Calculations on a substrate-free film with 6 layers of cations cut parallel to (001) from a theta-phase Al2O3 crystal (C2/m) (indexed on a 11.8 × 2.9 × 5.6 Å cell, 2×1 cell, with 2 NH3 taken up on each face per 34 Å² cell) with r2SCAN+rVV10 (remark: not checked against measurements) yield an average bond length in cation layer 1 from the surface (averaged over both surfaces) of 1.853 Å, an average bond length in cation layer 2 from the surface (averaged over both surfaces) of 1.851 Å and an average bond length in cation layer 3 from the surface (averaged over both surfaces) of 1.850 Å. Calculations on the gas-phase reaction SiF3(OEt) → SiF2(OEt) + F with ωB97M(2)//PBE0-D3(BJ) yield an enthalpy of bond dissociation at 298 K of 678.8 kJ mol⁻¹. Calculations on BiPd2O4 (space group #2) (r2SCAN structure, axes a < b < c) with LAK + Boltzmann transport with a constant mean free path (remark: not checked against measurements; it has a gap, or nearly one, in some functional, so may be no metal) yield a relative resistivity change in a transverse magnetic field (orbital effect, averaged over three axes, B times mean free path of 100 T nm) of 1.8 %, a relative resistivity change in a transverse magnetic field (orbital effect, averaged over three axes, B times mean free path of 1000 T nm) of 52 %, an orbital contribution to the longitudinal magnetoresistance at Bλ = 100 T nm, averaged over x, y and z of 0.93 % and an orbital contribution to the longitudinal magnetoresistance at Bλ = 1000 T nm, averaged over x, y and z of 20 %. With PBE0-D3(BJ)//ωB97X-D3(BJ), we obtain for the gas-phase dissociative electron attachment e⁻ + GaCl2(OiPr) → GaCl2 + OiPr⁻ (remark: not checked against measurements) a thermodynamic threshold energy at 0 K of 1.90 eV. With harmonic transition-state theory on rev-vdW-DF2, we obtain for the dissociation step *Ir(CH2CHCH2)2 → *Ir(CH2CHCH2) + *CH2CHCH2 on the (110) facet of IrAl terminated by both Al and Ir (remark: this method missed its lab check on barriers; no saddle, and the path may rise further) a log10 of the backward rate constant in site⁻¹ s⁻¹ at 300 °C and unit coverages of 6.2. Calculations on an O atom (bonded to 2 In, 1 Ga and 1 Zn; to 2 In and 1 Ga without the defect; 3.16 Å from the defect) at an O vacancy (charge 0; the missing O was bonded to 2 In, 1 Ga and 1 Zn; nearest metals Zn at 1.7 Å, Ga at 1.7 Å, In at 2.6 Å, In at 3.0 Å and In at 3.7 Å) in amorphous 3:2:1 indium-gallium-zinc oxide with HSE06 on r2SCAN geometries (remark: such values missed their lab check; a learned potential made the glass) yield a ¹⁷O quadrupolar coupling constant C_Q of 4.46 MHz. With B2GP-PLYP-D3(BJ)//ωB97X-D3(BJ), we obtain for the Pd⁻ + I channel of DEA to gaseous PdI (remark: not checked against measurements; includes a large, rough spin-orbit shift) a thermodynamic threshold energy at 0 K of 1.54 eV. With r2SCAN+rVV10, we obtain for monoclinic (P21/c) ZrO2 with Al on 12.5% of the cation sites and W on 6.25% of the cation sites (stress-free, one quasi-random Zr26Al4W2O64 cell) (remark: not checked against measurements) a bulk modulus (Voigt–Reuss–Hill average) of 195 GPa and a Hill average of the shear modulus, μH of 76 GPa. Calculations on a free-standing 1.04 nm thick (100) film of RuAl (space group Pm-3m) (7 atomic layers, both faces Al-terminated, with 5.6 O atoms/nm² adsorbed in an ordered layer on the top face, 300 K, current along [010], by projection on atomic spheres) with DFT (r2SCAN) yield a relative contribution of adsorbed oxygen to the ballistic conductance of 1.5 %, a layer-resolved ballistic conductance fraction (layer 1 from the top, Al plane) of 1.3 %, a layer-resolved ballistic conductance fraction (layer 2 from the top, Ru plane) of 35.0 %, a layer-resolved ballistic conductance fraction (layer 3 from the top, Al plane) of 1.3 %, a layer-resolved ballistic conductance fraction (layer 4 from the top, Ru plane) of 43.4 % and a layer-resolved ballistic conductance fraction (layer 5 from the top, Al plane) of 0.9 %. Calculations on interstitial Cu in wurtzite BeO (space group P63mc) (with the pure elements as reservoirs) with r2SCAN with HSE06 band edges (remark: a lower state may be missing; not checked against measurements) yield a defect formation energy E^f for a mid-gap Fermi level of 8.16 eV and a favoured charge state with the Fermi energy at the middle of the band gap of 1 e. With DFT (r2SCAN), we obtain for an O atom (neighbours Ga at 1.83 Å (which has 5 O), Zn at 1.83 Å (4 O), Ga at 1.85 Å (4 O); 2.98 Å from the defect) at an O vacancy holding one H (charge +1; as H on metal; the missing O was bonded to 3 Ga; nearest metals Ga at 1.9 Å, Ga at 2.4 Å, Ga at 2.6 Å, Ga at 3.0 Å and Zn at 3.3 Å) in a-Ga-Zn-O (cation ratio Ga:Zn = 2:1) (remark: such values missed their lab check; a learned potential made the glass; includes a lasting rearrangement of the glass) a ¹⁷O quadrupolar coupling constant C_Q of 6.46 MHz and a ηQ of 0.07. With rev-vdW-DF2//r2SCAN+rVV10, we obtain for the reaction Ru(tmm)(CO)3 → Ru(tmm)(CO)2* + CO* (Ru(tmm)(CO)3 = tricarbonyl(trimethylenemethane)ruthenium) at a full inhibitor layer of butanal (bound by butanal → C4H7O* + ½ H2; 4.0 per nm²), less one molecule per cell, on W (110), bare (1.48 nm² cell) (remark: not checked against measurements; the inhibitors move aside, over an unknown barrier) a ΔE, separated reactants → adsorbed products of -2.21 eV. Calculations on the gas-phase dissociation SiH3(NMe2)⁺ → SiH2(NMe2)⁺ + H with ωB97M-V//ωB97X-D3(BJ) (remark: not checked against measurements) yield a reaction energy for dissociation at 0 K of 1.92 eV. Calculations on a Zn atom (bonded to 4 O at 1.95 to 2.01 Å) in amorphous 2:2:1 indium-gallium-zinc oxide (defect-free, quenched sample 5) with r2SCAN with semicore states (remark: such values missed their lab check; a learned potential made the glass) yield a ⁶⁷Zn quadrupole coupling constant (C_Q) of 20.0 MHz. Calculations on Ti on Zr's site in HfZrO4 (space group Cmmm) with hybrid DFT (HSE06) (remark: a charge may not be stable; the carriers may be the host's own; a further charge may be stable; this method missed its lab check) yield a minimum stable charge state of -2 e. With B3LYP-D4/C-PCM with no outer waters, we obtain for [Ga(HO2)(OH)(H2O)4]⁺(aq) (octahedral, singlet, ligand bound by 1 O, protonated at O; ligand, in any protonation state: peroxide) an oxygen–hydrogen bond length for the most positive hydrogen of 0.973 Å, a zero-point energy (ZPE) of 339.7 kJ mol⁻¹ and a number of atoms coordinated to Ga of 6. Calculations on Sc(CH3NCH2)(N(CH3)2)2 adsorbed at the Al3Sc(111) facet with mixed aluminum and scandium termination with rev-vdW-DF2 (remark: this method missed its lab check) yield a ΔEf [Sc(s), CH4(g), NH3(g), H2(g) reference] of 2.43 eV. Calculations on a substitutional hafnium atom in elemental silicon (Si) (neutral, Hf relaxed off the site) with r2SCAN + T-matrix and Boltzmann transport (remark: this method missed its lab check) yield a concentration of defects at which the phonon thermal conductivity at 300 K falls by 10% of 1.1e+18 cm⁻³ and a concentration of defects at which the phonon thermal conductivity at 300 K falls by 50% of 2.2e+19 cm⁻³. With r2SCAN+rVV10, we obtain for AlN, layered hexagonal, buckling suppressed by constraint, cation-site dopants Zn (8.33%) and Hf (8.33%) (stress-free, one quasi-random Al40Zn4Hf4N48 cell) a volume per cation of 20.49 Å^3 and a c/a axial ratio of 1.276. Calculations on polar orthorhombic (Pca21) Hf0.5Zr0.5O2 with S on 3.12% of the anion sites (stress-free, one quasi-random Hf16Zr16O62S2 cell, uniform polarization reversal through the tetragonal structure) with DFT (LDA) (remark: not checked against measurements; the tetragonal structure is distorted) yield a transition-state energy for polarization switching, relative to the initial polar state of 93.2 meV per formula unit, an E_reversed − E_initial (dopants fixed in place) of 1.3 meV per formula unit and a half of the polarisation reversal 2P_s along the c-axis of 62.4 μC/cm2. With DFT-PBEsol, we obtain for Pt3 cluster on Ir(111) (lowest form found, unreacted with the surface) (remark: the same calculation in r2SCAN+rVV10 missed its lab check; the program warned about an electronic state) a mean adsorption energy per atom relative to free atoms (positive = exothermic) of 5.76 eV. With LDA + Kubo-Greenwood on PBEsol geometries, we obtain for amorphous-phase PdAl (melt-quenched, atoms at rest) (remark: the same calculation in r2SCAN missed its lab check on glasses; a learned potential made the glass) an electrical resistivity in the T → 0 limit of 99.6 μΩ cm. With PBE0-D3(BJ), we obtain for the gas-phase reaction Al(CH2CHCH2)I2 → AlHI2 + CH2CCH2 an absolute value of the TS imaginary frequency of 637 cm^-1, a breaking C-H bond distance at the TS of 1.793 Å, a breaking Al-C bond distance at the TS of 2.109 Å and a TS Al···H distance (bond formation) of 1.629 Å. Calculations on the Ni + Ni system (two neutral atoms in free space) (lowest electronic state found, head-on collision, by centre-of-mass energy) with scalar-relativistic r2SCAN (remark: not checked against measurements) yield an apsis of the collision at 1 eV of 1.600 Å, an apsis of the collision at 3 eV of 1.518 Å, an apsis of the collision at 10 eV of 1.361 Å, an apsis of the collision at 30 eV of 1.171 Å, an apsis of the collision at 100 eV of 0.944 Å and an apsis of the collision at 300 eV of 0.732 Å. Calculations on tantalum at an interstitial site in β-trisilicon tetranitride (charge +2, spin 3/2, about S6 symmetry, nucleus: N with 3 Si at 1.77 to 1.79 Å and 1 Ta at 2.37 Å, 2.37 Å from the atom with the most spin, mean of 6 alike) with DD-PBE0 on HSE06 geometries yield a ¹⁴N isotropic hyperfine coupling constant of -0.65 MHz, an axial part b of the ¹⁴N hyperfine interaction (A∥ = a_iso + 2b) of -0.24 MHz, an e²Qq/h (¹⁴N) of -1.20 MHz and a Voronoi spin population of the atom of 0.041 electrons. Calculations on the perovskite polymorph of BaTiO3 ((001) film clamped to the lattice of SrMoO3, space group Cm) with DFT-PBEsol (remark: not checked against measurements) yield a ΔE_strain relative to the unstrained structure of 4.2 meV per formula unit, a ⟨σ∥⟩ (tension positive) of -1.2 GPa and an applied biaxial strain (positive for tension) of -0.98 %. With HSE06 on r2SCAN geometries, we obtain for the I2 stacking fault on (0001) in gallium(III) nitride (GaN) (space group #186) a potential energy offset for electrons across the fault, cation-face side minus anion-face side of -0.205 eV. With scalar-relativistic ωB97M-V, we obtain for the isolated neutral W–Os diatomic system (lowest electronic state found, classical scattering by the repulsive part of the potential, by centre-of-mass energy) (remark: not checked against measurements) an elastic momentum-transfer cross section Qm at 100 eV of 5.02 Å², an elastic momentum-transfer cross section Qm at 300 eV of 3.49 Å², an elastic momentum-transfer cross section Qm at 1000 eV of 2.15 Å² and an elastic momentum-transfer cross section Qm at 3000 eV of 1.28 Å². With ωB97M-V//ωB97X-D3(BJ), we obtain for gaseous Ir(OMe) (name: methoxoiridium) (remark: not checked against measurements; a ground state's spin is unsure) an EA_adiab of 1.28 eV. Calculations on the etch step (*O)2SiF2 + HCl(g) + H2O(g) → (*O)SiClF2 + *OH + H2O(g) (HCl breaking the Si-O back bond, with H2O as the proton's relay; once the site has reacted with 1 HF) on SiO2(101) (α-cristobalite) with a surface hydroxyl density of 4.9 nm⁻² in the form of single silanols (1.63 nm² cell) with r2SCAN+rVV10 (remark: not checked against measurements) yield an energy change of reaction, separated reactants to products after desorption of 0.26 eV, an overall reaction energy at the most favorable site found, separated reactants to separated products of 0.02 eV and an energy of the adsorbed product state with respect to the separated reactants of -0.38 eV. With PBEsol on HSE06 geometries, we obtain for N on O's site in HfSiO4 (space group I41/amd) (charge 0, spin 1/2, about Cs symmetry, nucleus: Si with 3 O at 1.62 Å and 1 N at 1.71 Å, 1.71 Å from the atom with the most spin) (remark: the isotropic part lacks core polarization) an isotropic ²⁹Si hyperfine parameter A_iso of 31.0 MHz and an anisotropic ²⁹Si hyperfine constant b (A∥ = a + 2b) of 0.98 MHz. Calculations on Cd-doped m-ZrO2 (P21/c), 9.38 cat% Cd, with 4.69% compensating O vacancies (stress-free, one quasi-random Zr29Cd3O61 cell) with r2SCAN+rVV10 (remark: not checked against measurements) yield a bulk modulus (Voigt–Reuss–Hill average) of 188 GPa and a Hill average of the shear modulus, μH of 79 GPa.